First-principles data

MnCu12Zn3 (space group P4/mmm) was studied in r2SCAN, where its average QTAIM charge of Mn equals 0.69 e, its average QTAIM charge of Cu equals -0.11 e and its average QTAIM charge of Zn equals 0.23 e.
Within r2SCAN+U, Sr$_3$Fe$_2$RhO$_9$ (space group P-3m1, no. 164) is found to have a maximum integrated spin magnetization within an atomic sphere of 3.79 μ_B.
Y$_3$In$_5$ (space group Cmcm, no. 63) was studied in r2SCAN, where its ε$_1$ at 633 nm equals -2.3 and its ε″(633 nm) equals 20.
Within r2SCAN, Sc$_{12}$MgFe$_6$ (space group Im-3, no. 204) is found to have an average volume per atom of 20.1 Å^3/atom.
Within r2SCAN, Ba2SrTaO6 (space group C2/m) is found to have a Ba 5d projected DOS at the Fermi level (states/eV per Ba atom) of 0.083, a Sr 4d projected DOS at the Fermi level (states/eV per Sr atom) of 0.047, a Ta 5d projected DOS at the Fermi level (states/eV per Ta atom) of 0.009 and an O 2p projected DOS at the Fermi level (states/eV per O atom) of 1.00.
Within r2SCAN+rVV10, Cs$_3$CeY$_2$Te$_6$ (space group C2/m, no. 12) is found to have an electron DOS effective mass of 2.7 m_e, an effective DOS N$_c$ (T = 300 K) of 1.1e+20 cm^-3, a separation between the lowest conduction band and the next one of the same spin of 0.00 eV, a separation between E$_c$↑ and E$_c$↓ of 0.05 eV, an effective hole mass for density of states calculations of 18 m_e and a hole effective density of states (Nv) at 300 K of 1.9e+21 cm^-3.
Within r2SCAN shifted to the HSE06 gap, Sn$_2$IF$_3$ (space group C222$_1$, no. 20) is found to have a long-wavelength limit of the optical refractive index n$_∞$ of 2.13, an ε$_∞$ of 4.53, an optical constant n at 589 nm of 2.25, a birefringence in the long-wavelength limit of 0.124, a birefringence at a wavelength of 589 nm of 0.170 and an Abbe's number of 12.
TiSnSe (space group P4/nmm, no. 129) was studied in r2SCAN, where its reflectance (λ = 450 nm) equals 54 %, its reflectance (λ = 550 nm) equals 51 %, its reflectance (λ = 633 nm) equals 49 % and its reflectance (λ = 650 nm) equals 48 %.